* MgLuIn3Ga3 in P-4m2: PET-OMat-S (machine-learned potential) (remark: without LO-TO splitting) top optical phonon 182 cm⁻¹
* Mg6S3Se2Te in P4/mmm: PBE energy of formation -1.19 eV per atom
* Sb2SeTe2, two-dimensional structure: PBE+D3(BJ) mean electron mass 0.10 electron masses
* MnPb in P2_13: SCAN (remark: doubtful: it includes the strain energy of another functional's geometry) energy of formation 0.32 eV per atom
* BaPbHfZrO6 in Pmmm: r2SCAN (remark: doubtful) hole mass (harmonic mean over directions) 1.624 m_e
* α-CsPbI3, at a pressure of 4 GPa: PET-MAD-S 1.6+D3(BJ) (machine-learned potential) (remark: without LO-TO splitting) top optical phonon 145 cm⁻¹
* ordered InP0.5Sb0.5 in R3m, at a pressure of 1 GPa: PBE volume 30.6 Å³ per atom
* ordered CuS0.875Se0.125 in P3m1: SevenNet-l3i5 (machine-learned potential) energy of formation -0.18 eV per atom